Computed values

At the HSE06 on r2SCAN geometries level, an O atom (bonded to 3 Ga at 1.85 to 1.98 Å) (the higher in coupling of 2 such) in a-Ga2O3 (defect-free, melt-quenched sample 3) (remark: such values missed their lab check; a learned potential made the glass) shows a ¹⁷O quadrupole coupling C_Q (eQV_zz/h) of 4.02 MHz.

At the PBEsol on HSE06 geometries level, the complex formed by silicon substituting for hafnium and an oxygen-site vacancy in monoclinic hafnium oxide (charge +1, spin 1/2, on the O site with 3 Hf at a mean 2.08 Å, about C1 symmetry, nucleus: O with 4 Hf at 2.16 to 2.29 Å, 5.89 Å from the atom with the most spin) (remark: this charge is never the stable one) shows an a_iso(¹⁷O) of -21.6 MHz, a ¹⁷O dipolar hyperfine coupling T (A∥ = a_iso + 2T) of -1.48 MHz, a ¹⁷O quadrupolar coupling constant C_Q of -1.26 MHz and a N↑ − N↓ in the atom's Voronoi cell of 0.015 electrons.

According to r2SCAN+rVV10, the reaction O-H* + Hf(NMe2)4 → O-Hf(NMe2)3* + HNMe2 (Hf(NMe2)4 = tetrakis(dimethylamido)hafnium) at a full inhibitor layer of bis(dimethylamino)dimethylsilane (bound by SiMe2(NMe2)2 + H* → SiC4H12N* + C2H7N; 0.7 per nm²) on methylated amorphous SiO2 as a model for SiOCH, with 2.8 Si–CH3 nm⁻² and 1.4 OH nm⁻² (surface cell area 1.45 nm²) (remark: not checked against measurements; one patch of a glass that a learned potential made; the slab may have a lower form) has a reaction energy to the adsorbed products, relative to the separated reactants of -1.61 eV and an overall energy change of reaction from isolated reactants to isolated products of -0.81 eV.

At the HSE06 on r2SCAN geometries level, an O atom (bonded to 2 In, 1 Ga and 1 Zn; 3.92 Å from the defect) at interstitial H (charge -1; as a hydroxyl; nearest metals Ga at 2.2 Å, Ga at 2.3 Å, Ga at 2.6 Å, Zn at 2.7 Å and Ga at 2.8 Å) in a-InGaZnO4 obtained at a quenching rate of 270 K ps⁻¹ (remark: such values missed their lab check; a learned potential made the glass; metals trap two of the electrons, and in HSE06 such forms are almost never as stable as charge +1; includes a lasting rearrangement of the glass) shows a ¹⁷O quadrupole coupling C_Q (eQV_zz/h) of -2.02 MHz.

At the ωB97M(2)//PBE0-D3(BJ) level, the gas-phase reaction SiCl4 → SiCl3 + Cl shows a reaction enthalpy at 298 K of 458.3 kJ mol⁻¹.

At the rev-vdW-DF2//r2SCAN+rVV10 level, the reaction AlBr* + 2 F* → Al vacancy + AlF2Br(g) at a top Al atom (originally bonded to 5 F) on a-AlF3 (1.39 nm² supercell) (remark: not checked against measurements; one site of one small amorphous model) shows a desorption energy (E_des) of the etch product of 3.57 eV.

At the a collision-limit estimate on ωB97M(2)//PBE0-D3(BJ) level, the gas-phase reaction Sc(iPr)Cl2 → ScCl2 + iPr (remark: not checked against measurements) shows an upper bound on log10(k∞/s⁻¹) at 200 °C of -10.0, an upper bound on log10(k∞/s⁻¹) at 300 °C of -5.0 and an upper bound on log10(k∞/s⁻¹) at 400 °C of -1.4.

At the rev-vdW-DF2 level, Cl in place of one Pd atom 2.3 Å below the Pd(111) surface shows a height of the chlorine atom over the uppermost atoms of the pristine surface of -2.55 Å, a distance of Cl from the ideal lattice position of 0.29 Å, a shortest d(Cl–Pd) of 2.56 Å, an atoms-in-molecules (AIM) charge of chlorine of -0.31 e and a max. host atom displacement of 0.05 Å.